Simulation summary

Within DFT (PBEsol), BaTiH₄(11-20) surface in R-3m (3.4 Å film) is found to have a density of electronic states g(E) within roughly 0.2 eV on either side of the Fermi level of 0.622 states/eV per atom.
Within HSE06 hybrid DFT, the (001) surface of CdZrF6 in Fm-3m (12.7 Å film) is found to have an E_surf of 0.29 J m⁻².